DFT results

1. zinc-blende GeSi (space group F-43m), Ru on Ge's site, ordered model, neutral: HSE06 (remark: from a small supercell, whose images affect the defect strongly) on-site force constant of Ru (in any direction) 17.5 eV/Å²